Q: What does r²SCAN give for CuRhSr (Imma)?
A: The plasma frequency ωp is 3.15 eV, the vF,rms is 3.27 ×10⁵ m/s, the ρ0λ product is 17.7 ×10⁻¹⁶ Ω m², the ħω_p,min is 2.68 eV, the ωp,max is 3.74 eV and the resistivity × MFP along the best axis is 14.3 ×10⁻¹⁶ Ω m².